Simulation summary

Mn₄(C₂O₄)(PO₄)₂·2H₂O (P2₁/c) by r2SCAN+U+rVV10 shifted to the HSE06 gap -> direct optical absorption onset E_onset at 1 μm⁻¹ 4.30 eV, calculated optical absorption onset relative to Eg 0.62 eV, direct optical absorption onset E_onset at 10 μm⁻¹ 6.41 eV, absorption coefficient at 589 nm from direct transitions 0.00 per μm, theoretical maximum power conversion efficiency of a 0.5 μm thick solar cell from direct absorption 0.2 %
Rb₂Y₂NpO₆ (C2/m) by r2SCAN shifted to the HSE06 gap -> direct optical absorption onset E_onset at 1 μm⁻¹ 4.64 eV, calculated optical absorption onset relative to Eg 1.05 eV, direct optical absorption onset E_onset at 10 μm⁻¹ 6.69 eV, absorption coefficient at 589 nm from direct transitions 0.00 per μm, theoretical maximum power conversion efficiency of a 0.5 μm thick solar cell from direct absorption 0.1 %
C₆H₄ClIO (P2₁/c) by r2SCAN+rVV10 shifted to the HSE06 gap -> direct optical absorption onset E_onset at 1 μm⁻¹ 4.31 eV, calculated optical absorption onset relative to Eg 0.03 eV, direct optical absorption onset E_onset at 10 μm⁻¹ 4.48 eV, absorption coefficient at 589 nm from direct transitions 0.00 per μm, theoretical maximum power conversion efficiency of a 0.5 μm thick solar cell from direct absorption 0.0 %
CsAgAl₂Br₈ (P3̄) by r2SCAN+rVV10 shifted to the HSE06 gap -> direct optical absorption onset E_onset at 1 μm⁻¹ 5.29 eV, calculated optical absorption onset relative to Eg 0.81 eV, direct optical absorption onset E_onset at 10 μm⁻¹ 5.94 eV, absorption coefficient at 589 nm from direct transitions 0.00 per μm, theoretical maximum power conversion efficiency of a 0.5 μm thick solar cell from direct absorption 0.0 %
C₈H₁₈BrNO₂SZn (P1̄) by r2SCAN+rVV10 shifted to the HSE06 gap -> direct optical absorption onset E_onset at 1 μm⁻¹ 5.58 eV, calculated optical absorption onset relative to Eg 0.02 eV, direct optical absorption onset E_onset at 10 μm⁻¹ 5.74 eV, absorption coefficient at 589 nm from direct transitions 0.00 per μm, theoretical maximum power conversion efficiency of a 0.5 μm thick solar cell from direct absorption 0.0 %
C11H17NO2 (P21) by r2SCAN+rVV10 shifted to the HSE06 gap -> direct optical absorption onset E_onset at 1 μm⁻¹ 5.36 eV, calculated optical absorption onset relative to Eg 0.13 eV, direct optical absorption onset E_onset at 10 μm⁻¹ 5.56 eV, absorption coefficient at 589 nm from direct transitions 0.00 per μm, theoretical maximum power conversion efficiency of a 0.5 μm thick solar cell from direct absorption 0.0 %
K5FeO4 (Pbca) by r2SCAN+U shifted to the HSE06 gap -> direct optical absorption onset E_onset at 1 μm⁻¹ 3.42 eV, calculated optical absorption onset relative to Eg 0.06 eV, direct optical absorption onset E_onset at 10 μm⁻¹ 4.88 eV, absorption coefficient at 589 nm from direct transitions 0.00 per μm, theoretical maximum power conversion efficiency of a 0.5 μm thick solar cell from direct absorption 1.6 %
lithium tellurite (C2/c) by r2SCAN+rVV10 shifted to the HSE06 gap -> direct optical absorption onset E_onset at 1 μm⁻¹ 4.92 eV, calculated optical absorption onset relative to Eg 0.17 eV, direct optical absorption onset E_onset at 10 μm⁻¹ 4.93 eV, absorption coefficient at 589 nm from direct transitions 0.00 per μm, theoretical maximum power conversion efficiency of a 0.5 μm thick solar cell from direct absorption 0.0 %
Li₆Hf₂ZrN₆ (P3̄1m) by r2SCAN shifted to the HSE06 gap -> direct optical absorption onset E_onset at 1 μm⁻¹ 3.69 eV, calculated optical absorption onset relative to Eg 0.82 eV, direct optical absorption onset E_onset at 10 μm⁻¹ 3.79 eV, absorption coefficient at 589 nm from direct transitions 0.00 per μm, theoretical maximum power conversion efficiency of a 0.5 μm thick solar cell from direct absorption 0.5 %
FrIn(SeO₄)₂ (P3̄) by r2SCAN shifted to the HSE06 gap -> direct optical absorption onset E_onset at 1 μm⁻¹ 5.86 eV, calculated optical absorption onset relative to Eg 0.88 eV, direct optical absorption onset E_onset at 10 μm⁻¹ 6.25 eV, absorption coefficient at 589 nm from direct transitions 0.00 per μm, theoretical maximum power conversion efficiency of a 0.5 μm thick solar cell from direct absorption 0.0 %
Sr₂CaTi₃O₉ (Fmm2) by r2SCAN shifted to the HSE06 gap -> direct optical absorption onset E_onset at 1 μm⁻¹ 3.87 eV, calculated optical absorption onset relative to Eg 0.29 eV, direct optical absorption onset E_onset at 10 μm⁻¹ 4.11 eV, absorption coefficient at 589 nm from direct transitions 0.00 per μm, theoretical maximum power conversion efficiency of a 0.5 μm thick solar cell from direct absorption 0.3 %
V4OF11 (P-1) by r2SCAN+U shifted to the HSE06 gap -> direct optical absorption onset E_onset at 1 μm⁻¹ 3.20 eV, calculated optical absorption onset relative to Eg 0.29 eV, direct optical absorption onset E_onset at 10 μm⁻¹ 3.47 eV, absorption coefficient at 589 nm from direct transitions 0.00 per μm, theoretical maximum power conversion efficiency of a 0.5 μm thick solar cell from direct absorption 3.2 %
AcGaHfO₅ (C2/c) by r2SCAN shifted to the HSE06 gap -> direct optical absorption onset E_onset at 1 μm⁻¹ 5.65 eV, calculated optical absorption onset relative to Eg 0.11 eV, direct optical absorption onset E_onset at 10 μm⁻¹ 6.66 eV, absorption coefficient at 589 nm from direct transitions 0.00 per μm, theoretical maximum power conversion efficiency of a 0.5 μm thick solar cell from direct absorption 0.0 %
C2HCsN8 (Pc) by r2SCAN+rVV10 shifted to the HSE06 gap -> direct optical absorption onset E_onset at 1 μm⁻¹ 5.08 eV, calculated optical absorption onset relative to Eg 0.00 eV, direct optical absorption onset E_onset at 10 μm⁻¹ 5.44 eV, absorption coefficient at 589 nm from direct transitions 0.00 per μm, theoretical maximum power conversion efficiency of a 0.5 μm thick solar cell from direct absorption 0.0 %
C5H7ClN2O3S (P21/c) by r2SCAN+rVV10 shifted to the HSE06 gap -> direct optical absorption onset E_onset at 1 μm⁻¹ 5.17 eV, calculated optical absorption onset relative to Eg 0.08 eV, direct optical absorption onset E_onset at 10 μm⁻¹ 5.47 eV, absorption coefficient at 589 nm from direct transitions 0.00 per μm, theoretical maximum power conversion efficiency of a 0.5 μm thick solar cell from direct absorption 0.0 %
zirconium titanate (P1) by r2SCAN shifted to the HSE06 gap -> direct optical absorption onset E_onset at 1 μm⁻¹ 4.58 eV, calculated optical absorption onset relative to Eg 0.17 eV, direct optical absorption onset E_onset at 10 μm⁻¹ 4.88 eV, absorption coefficient at 589 nm from direct transitions 0.00 per μm, theoretical maximum power conversion efficiency of a 0.5 μm thick solar cell from direct absorption 0.0 %
triple perovskite Sr₃NiTa₂O₉ by r2SCAN+U shifted to the HSE06 gap -> direct optical absorption onset E_onset at 1 μm⁻¹ 5.13 eV, calculated optical absorption onset relative to Eg 0.41 eV, direct optical absorption onset E_onset at 10 μm⁻¹ 5.66 eV, absorption coefficient at 589 nm from direct transitions 0.00 per μm, theoretical maximum power conversion efficiency of a 0.5 μm thick solar cell from direct absorption 0.0 %
Cs₃Nb₅O₁₄ (P31m) by r2SCAN shifted to the HSE06 gap -> direct optical absorption onset E_onset at 1 μm⁻¹ 5.36 eV, calculated optical absorption onset relative to Eg 0.17 eV, direct optical absorption onset E_onset at 10 μm⁻¹ 5.36 eV, absorption coefficient at 589 nm from direct transitions 0.00 per μm, theoretical maximum power conversion efficiency of a 0.5 μm thick solar cell from direct absorption 0.0 %
C2H6CoO6 (P21/c) by r2SCAN+U+rVV10 shifted to the HSE06 gap -> direct optical absorption onset E_onset at 1 μm⁻¹ 5.16 eV, calculated optical absorption onset relative to Eg 0.45 eV, direct optical absorption onset E_onset at 10 μm⁻¹ 6.29 eV, absorption coefficient at 589 nm from direct transitions 0.00 per μm, theoretical maximum power conversion efficiency of a 0.5 μm thick solar cell from direct absorption 0.0 %
C12H14Cl2N6O4 (P-1) by r2SCAN+rVV10 shifted to the HSE06 gap -> direct optical absorption onset E_onset at 1 μm⁻¹ 3.61 eV, calculated optical absorption onset relative to Eg 0.00 eV, direct optical absorption onset E_onset at 10 μm⁻¹ 4.94 eV, absorption coefficient at 589 nm from direct transitions 0.00 per μm, theoretical maximum power conversion efficiency of a 0.5 μm thick solar cell from direct absorption 0.8 %
C₆H₁₄Cl₃N₂NaO₈ (P1̄) by r2SCAN+rVV10 shifted to the HSE06 gap -> direct optical absorption onset E_onset at 1 μm⁻¹ 4.47 eV, calculated optical absorption onset relative to Eg 0.03 eV, direct optical absorption onset E_onset at 10 μm⁻¹ 4.59 eV, absorption coefficient at 589 nm from direct transitions 0.00 per μm, theoretical maximum power conversion efficiency of a 0.5 μm thick solar cell from direct absorption 0.0 %
Cs₂IF (P4/nmm) by r2SCAN shifted to the HSE06 gap + SOC -> direct optical absorption onset E_onset at 1 μm⁻¹ 4.91 eV, calculated optical absorption onset relative to Eg 0.05 eV, direct optical absorption onset E_onset at 10 μm⁻¹ 5.63 eV, absorption coefficient at 589 nm from direct transitions 0.00 per μm, theoretical maximum power conversion efficiency of a 0.5 μm thick solar cell from direct absorption 0.0 %
C₈H₁₇N₃O₅ (P2₁) by r2SCAN+rVV10 shifted to the HSE06 gap -> direct optical absorption onset E_onset at 1 μm⁻¹ 6.50 eV, calculated optical absorption onset relative to Eg 0.09 eV, direct optical absorption onset E_onset at 10 μm⁻¹ 6.77 eV, absorption coefficient at 589 nm from direct transitions 0.00 per μm, theoretical maximum power conversion efficiency of a 0.5 μm thick solar cell from direct absorption 0.0 %
Cs₃Sr₂US₆ (C2/m) by r2SCAN+rVV10 shifted to the HSE06 gap -> direct optical absorption onset E_onset at 1 μm⁻¹ 3.56 eV, calculated optical absorption onset relative to Eg 0.73 eV, direct optical absorption onset E_onset at 10 μm⁻¹ 3.75 eV, absorption coefficient at 589 nm from direct transitions 0.00 per μm, theoretical maximum power conversion efficiency of a 0.5 μm thick solar cell from direct absorption 1.4 %